Calculated properties

At the transition-state theory on rev-vdW-DF2//r²SCAN+rVV10 (no better than guessing on published processes) level, the initial uptake of WF6 after the inhibitor aniline (100 Pa; a full layer wherever it stays) on bare TiN(100) versus amorphous SiO2 with 4.1 OH per nm² (precursor at 10 Pa) (remark: this method missed its lab check on sticking probabilities; first steps on ideal surfaces, not a film's selectivity; one patch of a glass that a learned potential made; the slab has a lower form; this approach missed its lab check on selectivity; uptake on TiN(100) is rough) shows a log10 of the uptake rate on TiN(100) over that on SiO2 (250 °C) of -8.9, a log10 of the uptake rate on TiN(100) over that on SiO2 (400 °C) of -6.6 and a log10 of the uptake rate on TiN(100) over that on SiO2 (550 °C) of -5.1.